DFT results

Within PBEsol ΔSCF on r2SCAN+rVV10 geometries, a surface Ru atom (bonded to 9 Ru, and to Cl and W of the adsorbate; 0.1 Å above the adsorbate-free surface's top heavy atom) beside reacted WOCl4 (split into Cl3OW (on Ru) and Cl (on Ru)) on bare Ru(0001) slab (surface coverage 0.99 nm⁻²) (remark: its lab check passed, but had no case like this; other products may be lower) is found to have a binding energy of the Ru 3d5/2 photoemission line (zero at the Fermi level, calibrated using one measured line) of 279.80 eV and a ΔEB(Ru 3d5/2) relative to the substrate line of -0.19 eV.

Within RPBE ΔSCF on r2SCAN+rVV10 geometries, a surface Ru atom (bonded to H, 6 Al and 4 Ru, and to Si of the adsorbate; 0.1 Å above the adsorbate-free surface's top heavy atom; one of 2 alike) beside reacted SiH3(NEt2) (split into C4H11NSi (on Al and Ru) and 2 × H (on Ru)) on clean RuAl(110) slab (surface coverage 1.00 nm⁻²) (remark: its lab check passed, but had no case like this; its calibration, in a metal, may not carry over; other products may be lower) is found to have a binding energy of the Ru 3d5/2 photoemission line (zero at the Fermi level, calibrated using one measured line) of 278.98 eV.